When orthorhombic Au2Cl5Cs2I (space group Pmm2) is calculated with r²SCAN, the density is 4.87 g/cm³, the energy above competing phases is 5 meV/atom and the cohesive energy is 2.79 eV/atom.
We ran r²SCAN+U on monoclinic Co3CrLiO5 (space group C2) and found that its net magnetic moment is 0.90 μB per atom.
When orthorhombic NiScTe (space group Pnma) is calculated with r²SCAN, the volume is 18.0 Å³ per atom.
When Pu3Ru2In (space group P4/mmm) is calculated with PBE, the density is 13.40 g/cm³, the energy above competing phases is 8 meV/atom, the cohesive energy is 4.48 eV/atom and the states at Fermi level is 2.57 per eV per atom.
When CsYBr3 (space group P63/mmc) is calculated with HSE06, the computed band gap is 0.35 eV.
We ran r²SCAN+U on trigonal Ag2BaMnO8V2 (space group P-3) (remark: the magnetic order is undecided) and found that its net magnetic moment is 0.36 μB per atom.
We ran r²SCAN on monoclinic LuO6Sr2Ta (space group P2_1/c) and found that its computed band gap is 4.22 eV.
We ran r²SCAN on tetragonal CoH2Ni (space group P4/mmm) and found that its volume is 6.4 Å³ per atom.
When hexagonal InLaPt (space group P-62m) is calculated with r²SCAN, the volume is 24.0 Å³ per atom.
When tetragonal Ag3KS3Tl2 (space group P4/nmm) is calculated with r²SCAN+rVV10, the density is 6.94 g/cm³, the energy above competing phases is 32 meV/atom and the cohesive energy is 3.14 eV/atom.
We ran HSE06 on monoclinic F6FeLi2 (space group C2/m) and found that its narrowing of the HSE06 gap on aligning the spins is 0.21 eV and its HSE06 gap with parallel spins is 2.00 eV.
When Tl2Zr(BO3)2 (space group P-3) is calculated with r²SCAN+rVV10, the computed least direct gap is 3.89 eV.
We ran r²SCAN+rVV10 on trigonal LiSbSe3Sn (space group P3m1) and found that its density is 5.50 g/cm³, its energy above competing phases is 29 meV/atom and its cohesive energy is 3.27 eV/atom.
We ran r²SCAN on orthorhombic Cs2O2Pt (space group Immm) and found that its volume is 20.6 Å³ per atom.
When tetragonal AuCs2F6K (space group P4/mmm) (gap: HSE06, wavelength: 589, thickness: 500) is calculated with r²SCAN+rVV10 with independent particles and HSE06's gap, at long wavelengths, the long-wave refractive index by independent particles is 1.56 and the long-wave birefringence by independent particles is 0.090.
When LiCN (space group P63mc) is calculated with r²SCAN, of the electrons alone, the refractive index is 1.476 and the birefringence is 0.120.